DFT results

| crystal | symmetry | theory | formation energy from the elements [eV/atom] |
|---|---|---|---|
| SnSi3Ge4 | P3m1 | PBEsol | 0.07 |